Simulation summary

alpha-NaS, +3% uniaxial strain along [11-20] by DFT (PBE) => directional harmonic mean hole mass ⟨1/mh*⟩⁻¹ 1.011 m0